Compound, Space group, Theory, Remark, Energy of mixing from Mn2ClI5 and Mn2BrI5 in the Amm2 structure [meV/atom]
Mn4BrClI10, Imm2, vdW-DF-cx, doubtful: it includes the strain energy of another functional's geometry, 0.122